PET-OMAD-S (machine-learned potential) gives Ga6AlN2As5 (Cm) a cell volume per atom of 18.8 Å3/atom.